Calculations on a periodically ordered alloy containing 1 Re_W per 16 W lattice sites in W (#229) (neutral W15Re cell of symmetry Pm-3m) with r2SCAN (remark: good to about 1 Å³) yield a volume change per Re atom (from the pure host) of -1.2 Å³.